DFT results

Task: estimate the PBE result for AuIn2Sb2 (P-3m1).
Answer: theoretical density 8.636 g/cc, mean distance to the closest neighbouring atom 3.159 Å, shortest Au nearest-neighbour distance 2.855 Å and maximum first-shell bond length around gold 2.860 Å

Q: What does PBEsol give for rock-salt CsCl (Fm-3m) (-2% biaxial strain in the (001) plane)?
A: The theoretical density is 3.523 g/cc, the mean distance to the closest neighbouring atom is 3.381 Å, the shortest Cs nearest-neighbour distance is 3.381 Å, the maximum first-shell bond length around cesium is 3.471 Å and the strain perpendicular to the (001) plane is 0.602 %.
In the lab, unstrained CsCl (halite type, Fm-3m) shows a density of 3.23 g/cm³ (high-temperature phase).